1. Li3OsO4 (C2/m): GGA-PBEsol (remark: not the ground state) magnetic moment 0.25 μB per atom
2. HMnCl$_{3}$ (P$\bar{1}$, no. 2), sheet, 2 layers thick: HISS (remark: not the ground state) magnetic moment 1.00 μB per atom
3. IrNiO$_{4}$ (I4$_{1}$md, no. 109): DFT-LDA magnetic moment 0.00 μB per atom
4. Fe$_{2}$Co$_{3}$Al (P2/m, no. 10): GGA-PBEsol magnetic moment 1.57 μB per atom
5. TiPtIn (P-62m): GGA-PBEsol magnetic moment 0.10 μB per atom
6. Ti$_{3}$Co$_{2}$Ni$_{2}$Zn (Cm, no. 8): GGA-PBEsol magnetic moment 0.04 μB per atom
7. NiPd$_{2}$Fe (P4/mmm, no. 123): DFT-LDA magnetic moment 1.11 μB per atom
8. RhNiAl$_{2}$, (110) film, approx. thickness 12 Å, Co instead of the outermost Al: r²SCAN magnetic moment 0.39 μB per atom
9. Ta$_{4}$Nb$_{4}$Mo, (110) film, about 14 Å thick, orientation given in the ordered crystal's axes, with titanium in place of the outermost niobium: r²SCAN magnetic moment 0.50 μB per atom
10. Fe$_{3}$Ir, (100) film, t$_{film}$ ≈ 8 Å, surface ∥ parent {0001}_hex: TASK magnetic moment 2.45 μB per atom
11. MnGa$_{3}$ (100) surface (P4$_{2}$/mnm, no. 136), film 12.3 angstroms in thickness: GGA-PBEsol magnetic moment 0.21 μB per atom
12. SrCo$_{2}$Ga$_{2}$, (100) film, roughly 10 angstroms thick: BEEF-vdW magnetic moment 0.12 μB per atom
13. V$_{3}$S$_{4}$ (010) surface (C2/m, no. 12), film 6.4 angstroms in thickness: r²SCAN (remark: not the ground state) magnetic moment 1.00 μB per atom
14. Ni$_{3}$AgCu$_{4}$ (Pmm2, no. 25): r²SCAN+rVV10 magnetic moment 0.12 μB per atom
15. Co$_{2}$Cu$_{5}$ (100) surface (C2/m, no. 12), film 12.3 angstroms in thickness: HSE (remark: doubtful: the cells may be in different spin or electronic states, so their differences needn't come from the stated change) magnetic moment 0.57 μB per atom
16. U$_{2}$SbN$_{2}$ (I4/mmm, no. 139): rVV10 magnetic moment 0.60 μB per atom
17. MgMoF$_{6}$ (C2/m, no. 12), sheet, 2 layers thick: HSE06+D3 magnetic moment 0.25 μB per atom
18. Ni2Pd2Cu (Cmcm): PBEsol+SOC magnetic moment 0.35 μB per atom
19. Fe$_{2}$Co (110) surface (I4/mmm, no. 139), film 9.9 angstroms in thickness: r²SCAN magnetic moment 2.50 μB per atom
20. ZrMnGe (100) surface (I4/mmm, no. 139), film 11.3 angstroms in thickness: GGA-PBEsol magnetic moment 0.62 μB per atom
21. CuAl$_{8}$, (100) film, slab thickness ca. 8 Å, Miller indices {110} in the underlying cubic lattice, Co substitution at the outermost Al positions: GGA-PBEsol magnetic moment 0.12 μB per atom
22. Co2Si (Pnma), (110) surface, 8.8 Å film: r²SCAN magnetic moment 0.73 μB per atom
23. Ni$_{12}$In$_{2}$AlGa (I4/mmm, no. 139): r²SCAN magnetic moment 0.21 μB per atom
24. CoAg$_{3}$Al$_{3}$ (R3m, no. 160): r²SCAN magnetic moment 0.23 μB per atom
25. SrMnGe (100) surface (P4/nmm, no. 129), film 6.0 angstroms in thickness: HSE magnetic moment 1.14 μB per atom
26. Rh$_{5}$Al, (101) film, slab thickness ca. 11 Å, Miller indices {331} in the underlying cubic lattice, Co substitution at the outermost Rh positions: GGA-PBEsol magnetic moment 0.38 μB per atom
27. HfNbMn$_{2}$ (110) surface (Fm$\bar{3}$m, no. 225), film 8.7 angstroms in thickness: mBEEF magnetic moment 0.58 μB per atom
28. FeCoNi$_{4}$ (110) surface (Pmm2, no. 25), film 4.0 angstroms in thickness: HSE magnetic moment 1.44 μB per atom
29. Pt4NiCu5, (100) film, about 13 Å thick (on the ordered crystal's own axes), with Ag for the outermost Cu: MS-B86bl magnetic moment 0.16 μB per atom
30. CaFe$_{2}$Si$_{2}$ (101) surface (I4/mmm, no. 139), film 7.2 angstroms in thickness: HSE magnetic moment 0.86 μB per atom
31. Co$_{3}$PdNi$_{2}$ (11$\bar{2}$0) surface (P$\bar{6}$m2, no. 187), film 6.3 angstroms in thickness: GGA-PBEsol magnetic moment 1.21 μB per atom
32. Co$_{2}$Al$_{3}$ (10$\bar{1}$1) surface (R$\bar{3}$m, no. 166), film 4.7 angstroms in thickness: DFT-LDA magnetic moment 0.41 μB per atom